Simulation summary

Crystal; Space group; Theory; E_form [eV atom⁻¹]
defect chalcopyrite HgIn2Se4; -; r²SCAN+rVV10; -0.58
Ti3HgCd; I4mm, #107; GGA-PBEsol; -0.10
Ta8MoGa2Sn; Cccm, #66; GGA-PBEsol; -0.10
Ag3Zn2Ga; P-3m1; r²SCAN; 0.01
TaVW5Re; R3m, #160; r²SCAN; -0.14
Rb4CaP; P4/nmm, #129; r²SCAN; -0.45
Cs2NiSe16; P4212, #90; r²SCAN+rVV10; -0.30
Ba3SrSc2Ta2O12; P42/mcm, #132; r²SCAN; -3.50